compound & symmetry & system & method & remark & surface formation energy [J/m2] \\
\hline
HfZn$_{8}$ & I4/mmm, #139 & (100) slab, 8.3 Å film & SCAN+rVV10 & doubtful: it includes the strain energy of another functional's geometry & 1.24 \\
RbCaCl$_{3}$ (rubidium calcium chloride) & P4/mbm, #127 & (101) slab, 8.7 Å film & HSE06 hybrid DFT & - & 0.29 \\
Ag$_{3}$PdSc$_{4}$ & P4/mmm, #123 & (110) slab, 7.1 Å film & PET-OMat-S (machine-learned potential) & - & 1.03 \\
S$_{3}$SbY & P2$_{1}$/m, #11 & (010) slab, 8.1 Å film & r2SCAN meta-GGA & - & 0.49 \\
AuBr$_{6}$Cs$_{2}$Cu & I4/mmm, #139 & (100) slab, 15.1 Å film & r2SCAN+rVV10 & doubtful: it includes the strain energy of another functional's geometry & 0.21 \\
SnTi$_{2}$V & P4/mmm, #123 & (110) slab, 4.7 Å film & PET-OMat-S (machine-learned potential) & - & 1.38 \\
BrK$_{3}$O & P4/mbm, #127 & (101) slab, 10.6 Å film & SevenNet-0 (machine-learned potential) & - & 0.21 \\
PtSbSe & Pmn21 & (010) surface, 10.3 Å film & optB88-vdW & doubtful: it includes the strain energy of another functional's geometry & 1.46 \\
MnTiW$_{2}$ & P4/nmm, #129 & (100) slab, 8.6 Å film & vdW-DF-C09 & doubtful: it includes the strain energy of another functional's geometry & 3.49 \\
Au$_{4}$CrPd$_{4}$ & I4/mmm, #139 & (110) slab, 11.9 Å film & MACE-MPA-0 (machine-learned potential) & not the ground state & 0.99 \\
Mg4Pd3Au & R-3m & (11-20) surface, 6.7 Å film & EAM (force field) & - & 0.83 \\
CuGaHf$_{4}$ & P4/mcc, #124 & (101) slab, 6.1 Å film & HSE06 hybrid DFT & doubtful: it includes the strain energy of another functional's geometry & 1.90 \\
MnNb$_{8}$ & I4/mmm, #139 & (100) slab, 4.8 Å film & HSE06 hybrid DFT & doubtful: it includes the strain energy of another functional's geometry & 2.49 \\
CoRh$_{8}$ & I4/mmm, #139 & (110) slab, 11.3 Å film & r2SCAN meta-GGA & not the ground state & 2.45 \\
CuNiRhZn & F$\bar{4}$3m, #216 & (110) slab, 10.2 Å film & r2SCAN+rVV10 & doubtful: the cells may be in different spin or electronic states, so their differences needn't come from the stated change & 2.20 \\
AgCd$_{2}$GaSe$_{4}$ & I$\bar{4}$2m, #121 & (100) slab, 12.0 Å film & HSE06 hybrid DFT & - & 0.51 \\
Ga$_{2}$IrTi$_{5}$ & I4/mmm, #139 & (100) slab, 11.3 Å film & r2SCAN+D3(BJ) & - & 2.38 \\
HfCoPt2 & I4/mmm & (100) surface, 5.8 Å film & r2SCAN meta-GGA & doubtful: it includes the strain energy of another functional's geometry & 2.48 \\
Co$_{3}$Ni$_{8}$ & C2/m, #12 & (100) slab, 7.5 Å film & HSEsol & doubtful: it includes the strain energy of another functional's geometry & 2.28 \\
Au$_{4}$Ga$_{2}$Y$_{3}$ & C2/m, #12 & (001) slab, 7.7 Å film & HISS+SOC & doubtful: it includes the strain energy of another functional's geometry & 1.16 \\
Co$_{3}$Ni & Pm$\bar{3}$m, #221 & (111) slab, 8.0 Å film & rev-vdW-DF2 & doubtful: it includes the strain energy of another functional's geometry & 2.44 \\
AsCu$_{5}$Pt$_{6}$ & Immm, #71 & (001) slab, 5.9 Å film & SevenNet-0 (machine-learned potential) & - & 1.88 \\
MgYNiCu & F-43m & (110) surface, 11.4 Å film & r2SCAN meta-GGA & - & 1.15 \\
ordered Rb$_{0.5}$Na$_{0.5}$HgBr$_{3}$ & R$\bar{3}$, #148 & (11$\bar{2}$0) slab, 14.2 Å film & DFT (PBEsol) & doubtful: the cells may differ in a second way, such as a distortion that only some of them made, so their differences needn't come from the stated change & 0.08 \\